Calculated properties

Formula; Space group; System; Functional; Result
AlInCdO4; No. 160; -; PBE+D3(BJ); hole mass (harmonic mean over directions) 2.783 m_e
ordered WSe1.75Te0.25; No. 8; under uniaxial strain of +1.6% in the [010] direction, other dimensions fixed; GFN1-xTB (tight binding); "hole mass (harmonic mean over directions) 0.950 m_e; energy relative to the unstrained cell 2.627 meV/atom; uniaxial stress, positive in tension 2.714 GPa"